Computed values

| formula | space group | theory | result |
|---|---|---|---|
| In₂Sr₆NF | No. 225 | r²SCAN+rVV10 | number of electrons in occupied 2p states per F atom 5.8; occupied F 2p band centre relative to EF -7.65 eV |
| Hf₄SiAs | No. 124 | DFT (r2SCAN) | ε2^inter(0.5 eV) 47; ε2^inter(0.75 eV) 32; ε2^inter(1 eV) 23; ε2^inter(1.25 eV) 22; ε2^inter(1.5 eV) 22; ε2^inter(2 eV) 20 |